Calculated properties

Q: What does HSE06 give for the (110) surface plane of Mg3Sc4Hf in P4/mmm (film thickness 11.4 Å) (remark: doubtful: it includes the strain energy of another functional's geometry)?
A: The surface energy is 1.23 J/m².

Task: estimate the r2SCAN result for the (11-20) surface plane of TaMoSi2C4 in P3m1 (film thickness 4.7 Å).
Answer: surface energy 2.14 J/m²